First-principles data

rev-vdW-DF2 run on aniline adsorbed on bare cubic TaN(100), distorted, coverage 0.65 per nm², intact (remark: the thin slab distorts; the surface is metastable, as it has a lower form) finished: shortest adsorbate–surface C–Ta distance = 2.38 Å